Computed values

With optB88-vdW, we obtain for ordered InP0.5As0.5 (Ima2) a volume of 28.3 Å³/atom.
With SevenNet-0 (machine-learned potential), we obtain for Sr2ZrNbO6 (P4/mmm) (at 8 GPa) a volume of 13.6 Å³/atom.